When an O atom (bonded to 1 In, 1 Ga and 1 Zn; 3.05 Å from the defect) at interstitial H (charge -1; as H on metal; nearest metals Zn at 1.5 Å, Ga at 2.1 Å, In at 2.6 Å, In at 3.2 Å and Ga at 3.5 Å) in amorphous indium gallium zinc oxide with an atomic ratio of In:Ga:Zn = 2:1:1 is calculated with r2SCAN (remark: not checked against measurements; a learned potential made the glass; usually not the lowest form at this charge; without the cell's charged background, about 0.2 eV higher per unit of positive charge; with the core hole its sign may differ), the initial-state O 1s binding energy relative to the average for oxygen in the defect-free film is -0.20 eV and the O 1s binding energy shift in the initial-state approximation, relative to the same atom without the defect is -0.03 eV.
We ran r2SCAN on an O atom (neighbours Ga at 1.85 Å (which has 4 O), Ga at 2.02 Å (5 O), In at 2.04 Å (4 O); 2.77 Å from the defect) at interstitial H (charge -1; as H on metal; nearest metals In at 1.8 Å, In at 2.2 Å, Ga at 2.6 Å, In at 2.8 Å and In at 3.4 Å) in amorphous indium gallium zinc oxide with an atomic ratio of In:Ga:Zn = 3:1:1 (remark: not checked against measurements; a learned potential made the glass; usually not the lowest form at this charge; includes a lasting rearrangement of the glass; without the cell's charged background, about 0.2 eV higher per unit of positive charge; with the core hole its sign may differ) and found that its initial-state O 1s binding energy relative to the average for oxygen in the defect-free film is -0.34 eV and its O 1s binding energy shift in the initial-state approximation, relative to the same atom without the defect is -0.77 eV.
When an O atom (of a hydroxyl; neighbours Zn at 1.96 Å (which has 4 O), Zn at 2.10 Å (5 O), Zn at 2.13 Å (4 O); H at 0.981 Å; 0.98 Å from the defect) at interstitial H (charge +1; as a hydroxyl; nearest metals Zn at 2.5 Å, Zn at 2.5 Å, Zn at 2.6 Å, Zn at 2.6 Å and Zn at 2.6 Å) in non-crystalline In-Zn oxide of metal composition In:Zn = 1:3 is calculated with r2SCAN (remark: not checked against measurements; a learned potential made the glass; includes a lasting rearrangement of the glass; without the cell's charged background, about 0.2 eV higher per unit of positive charge; with the core hole its sign may differ), the initial-state O 1s binding energy relative to the average for oxygen in the defect-free film is 0.81 eV and the O 1s binding energy shift in the initial-state approximation, relative to the same atom without the defect is 1.19 eV.
When an O atom (bonded to 1 In, 1 Ga and 2 Zn; 2.66 Å from the defect) at an O vacancy holding one H (charge +1; as H on metal; the missing O was bonded to 2 Ga and 1 Zn; nearest metals Ga at 1.7 Å, Zn at 1.8 Å, Ga at 2.8 Å, Zn at 3.4 Å and Ga at 3.7 Å) in low-density amorphous InGaZnO4 (5.24 g/cm³) is calculated with r2SCAN (remark: not checked against measurements; a learned potential made the glass; the structure isn't a minimum in HSE06; includes a lasting rearrangement of the glass; without the cell's charged background, about 0.2 eV higher per unit of positive charge; with the core hole its sign may differ), the initial-state O 1s binding energy relative to the average for oxygen in the defect-free film is 0.10 eV and the O 1s binding energy shift in the initial-state approximation, relative to the same atom without the defect is 0.12 eV.